With r2SCAN meta-GGA, we obtain for hexagonal IrAl6Si2 (space group P-62m) a mean Ir Bader volume of 36.9 Å³, a mean Al Bader volume of 8.2 Å³ and a mean Si Bader volume of 28.7 Å³. With r2SCAN meta-GGA, we obtain for LaGdO3 (space group Pnma) a mean La Bader volume of 19.3 Å³, a mean Gd Bader volume of 14.3 Å³ and a mean O Bader volume of 15.1 Å³. With r2SCAN+rVV10, we obtain for monoclinic Na2MgSnSe4 (space group C2) a mean Na Bader volume of 10.0 Å³, a mean Mg Bader volume of 6.9 Å³, a mean Sn Bader volume of 19.7 Å³ and a mean Se Bader volume of 40.2 Å³. With r2SCAN meta-GGA, we obtain for ScMg15 (space group P-6m2) a mean Sc Bader volume of 18.9 Å³ and a mean Mg Bader volume of 20.3 Å³. Calculations on C6H18CoHgN4Sb2Se5 (space group P-1) with r2SCAN+rVV10 yield a mean Se Bader volume of 34.8 Å³. With r2SCAN meta-GGA, we obtain for orthorhombic KBiCd2F8 (space group Pmmm) a mean K Bader volume of 16.6 Å³, a mean Bi Bader volume of 16.5 Å³, a mean Cd Bader volume of 14.6 Å³ and a mean F Bader volume of 14.0 Å³. With r2SCAN meta-GGA, we obtain for monoclinic Ta4Cr2Ge3C3 (space group C2/c) a mean Ta Bader volume of 12.8 Å³, a mean Cr Bader volume of 9.7 Å³, a mean Ge Bader volume of 18.8 Å³ and a mean C Bader volume of 11.2 Å³. Calculations on C7H7N3O2 (space group Pc) with r2SCAN+rVV10 yield a mean C Bader volume of 9.8 Å³, a mean H Bader volume of 5.0 Å³, a mean O Bader volume of 16.0 Å³ and a mean N Bader volume of 12.1 Å³.